{"compound": "Mn2Co4SiGe", "space_group": "P4/mmm", "system": "1 + 1 superlattice", "method": "PBEsol+SOC", "density of states within about 0.4 eV of the Fermi energy [states/eV per atom]": 0.401, "maximum atom-resolved spin moment [μB]": 3.043, "largest magnitude of the atomic orbital moment μL [μB]": 0.027}
{"compound": "MgPt₂Si₂", "space_group": "Cmcm", "method": "DFT (PBEsol)", "density of states within about 0.4 eV of the Fermi energy [states/eV per atom]": 0.261}
{"compound": "Hf₃Zr₃Ru₄Ir₂", "space_group": "P4/mmm", "system": "1 + 1 superlattice", "method": "v2-sregTM", "density of states within about 0.4 eV of the Fermi energy [states/eV per atom]": 0.563}
{"compound": "TaRuCoAl", "space_group": "F4̄3m", "method": "r2SCAN meta-GGA", "density of states within about 0.4 eV of the Fermi energy [states/eV per atom]": 0.341, "DOS spin polarization near EF [%]": 96.43, "maximum atom-resolved spin moment [μB]": 1.156}
{"compound": "Mo₂W₂Ir₂PtAg", "space_group": "Pmm2", "system": "1 + 1 superlattice", "method": "SG4", "density of states within about 0.4 eV of the Fermi energy [states/eV per atom]": 0.562}
{"compound": "FeCo₄Pd₃", "space_group": "I4/mmm", "method": "DFT (PBEsol)", "remark": "doubtful", "density of states within about 0.4 eV of the Fermi energy [states/eV per atom]": 1.081, "maximum atom-resolved spin moment [μB]": 2.754}
{"compound": "Co₄Fe", "space_group": "R3̄m", "method": "r2SCAN meta-GGA", "density of states within about 0.4 eV of the Fermi energy [states/eV per atom]": 0.718, "DOS spin polarization near EF [%]": -64.43, "maximum atom-resolved spin moment [μB]": 2.840}
{"compound": "NiAs-type IrSn", "method": "MS2", "density of states within about 0.4 eV of the Fermi energy [states/eV per atom]": 0.424}
{"compound": "Y₂CrFeIn", "space_group": "Pmmm", "system": "1 + 1 superlattice", "method": "WC", "density of states within about 0.4 eV of the Fermi energy [states/eV per atom]": 0.975}
{"compound": "Rh₈CuNi", "space_group": "P4/mmm", "system": "1 + 1 superlattice", "method": "DFT (PBEsol)", "density of states within about 0.4 eV of the Fermi energy [states/eV per atom]": 1.410}
{"compound": "Lu2NiIrAl4", "space_group": "Amm2", "system": "1 + 1 superlattice", "method": "DFT (PBEsol)", "density of states within about 0.4 eV of the Fermi energy [states/eV per atom]": 0.497}
{"compound": "NiCu₃", "space_group": "I4/mmm", "method": "BLYP", "density of states within about 0.4 eV of the Fermi energy [states/eV per atom]": 0.471}